At the DFT-PBEsol level, CrNbCSi [R3m, #160] (+2% equibiaxial strain in (0001)) shows a magnetic moment of 0.1 μB/atom.

At the PET-OMat-S (machine-learned potential) level, BaPbSr<sub>2</sub>Hf<sub>4</sub>O<sub>12</sub> [I4/mmm, #139] (+0.5% equibiaxial strain in (001)) shows an E(ε) − E(0) of 0.803 meV atom⁻¹ and a mean biaxial stress (tension positive) of 1.771 GPa.

According to LAK, TaNbP<sub>2</sub> [Imm2, #44] ([010]–[001] shear strain: +1.5%) has an E(ε) − E(0) of 1.115 meV atom⁻¹ and a shearing stress (τ) of 1.513 GPa.

At the DFT-PBE level, nickel [Fm-3m, #225] (remark: doubtful) shows a calculated density of 9.008 g/cm³, a mean nearest-neighbour (NN) spacing of 2.482 angstrom, a cell parameter a of 3.511 angstrom and an average of the 12 shortest interatomic distances from the Ni site of 2.483 angstrom. As measured, Ni (Fm-3m) has a density of 8.9 g/cm³ (fcc, 298 K) and a = 3.518 Å (fcc).

At the DFT-PBEsol level, TaWMoN3 [R3] (+1.5% biaxial strain in the (0001) plane) (remark: doubtful: the average over energy may be far from the value at the Fermi level itself, and can even change the other way) shows a DOS near E<sub>F</sub> (about ±0.2 eV) of 0.491 states/eV per atom.

At the Stillinger-Weber (force field) level, Hg<sub>2</sub>SSe [R3m, #160] shows a B<sub>0</sub> of 59 GPa.

At the DFT-PBEsol level, ScTiAl<sub>2</sub>O<sub>6</sub> [P-3m1, #164] (lattice fixed to that of ScYAl<sub>2</sub>O<sub>6</sub>) shows a DOS near E<sub>F</sub> (about ±0.2 eV) of 0.296 states/eV per atom, a near-E<sub>F</sub> spin polarization of 100 % and a largest local spin magnetic moment μ<sub>spin</sub> of 0.863 Bohr magnetons.

According to DFT-PBEsol, anatase titanium(IV) oxide (+2% equibiaxial strain in (001)) has an E(ε) − E(0) of 7.941 meV atom⁻¹ and a mean biaxial stress (tension positive) of 5.871 GPa.